DFT results

## the gas-phase reaction Hf(SiH3)(NMe2)3 → Hf(SiH3)(NMe2)2 + NMe2
PBE0-D3(BJ) results
Hf-N distance to the leaving ligand in the reactant: 2.011 Å
total Wiberg-Mayer bond order to the leaving ligand: 1.05
relaxed force constant of the bond that breaks: 324 N/m
Bader charge on the leaving ligand in the reactant: -0.57 e
electronic dissociation energy to unrelaxed fragments: 434 kJ/mol

## gas-phase reaction HfCp2(NMe2)2 → HfCp2(NMe2) + NMe2
PBE0-D3(BJ) results
Hf-N distance to the leaving ligand in the reactant: 2.074 Å
total Wiberg-Mayer bond order to the leaving ligand: 0.92
relaxed force constant of the bond that breaks: 253 N/m
Bader charge on the leaving ligand in the reactant: -0.60 e
electronic dissociation energy to unrelaxed fragments: 355 kJ/mol

## gas-phase reaction Hf(NCO)4 → Hf(NCO)3 + NCO
PBE0-D3(BJ) results
Hf-N distance to the leaving ligand in the reactant: 2.006 Å
total Wiberg-Mayer bond order to the leaving ligand: 0.88
relaxed force constant of the bond that breaks: 334 N/m
Bader charge on the leaving ligand in the reactant: -0.66 e
electronic dissociation energy to unrelaxed fragments: 554 kJ/mol